Calculated properties

We ran DD-r2SCANH on Ir at the Ge position in monoclinic zirconium orthogermanate (C2/c) (site fraction 1/4) and found that its calculated maximum gap around the Fermi energy is 2.535 eV, its calculated energy gap between occupied and unoccupied states is 2.535 eV, its net spin magnetisation per cell is 1 μB and its largest local spin magnetic moment μ_spin is 0.720 μB.
When Y at the Mg position in monoclinic CdMgO3Zn (C2/m) (site fraction 1/6) is calculated with PBEsol, the calculated maximum gap around the Fermi energy is 0.508 eV and the calculated energy gap between occupied and unoccupied states is 0.000 eV.